DFT results

* rutile stannic oxide, Ag substitutional on Sn, defect charge 0, spin quantum number 1/2, local symmetry approx. C2h: HSE06 hybrid DFT summed spin population Σρ(Ag) 0.34 electrons, summed spin population Σρ(O) 0.66 electrons, summed spin population Σρ(Sn) 0.00 electrons